DFT results

According to r2SCAN+D3(BJ)-ATM, K$_{3}$Ta$_{2}$NbSe$_{9}$ [P4/mmm, #123] has a heat of formation of -0.93 eV per atom.
According to DFT-PBE, TiZr$_{3}$O$_{8}$ [I4/mmm, #139] has a heat of formation of -3.17 eV per atom.